Calculated properties

Calculations on SrNiS2O (Cmcm) with PET-MAD-S 1.6 (machine-learned potential) yield a highest zone-centre vibration of the computed cell of 583.9 cm⁻¹.
With HSE06 hybrid DFT, we obtain for SrNiSi (No. 198) (remark: doubtful: it includes the strain energy of another functional's geometry) a formation energy of -0.52 eV per atom.